Computed values

gas-phase reaction of WO₂Cl₂ with CH₃CH(CH₃)OH giving WO₂(CH₃CH(CH₃)O)Cl and HCl by CCSD(T)//ωB97X-D3(BJ) (remark: the same calculation in ωB97M-V missed its lab check on activation energies; its basis overbinds saddles with such heavy atoms, so the barrier is probably too low) => activation enthalpy at 298 K (from separated reactants, singlet path) 5.2 kJ/mol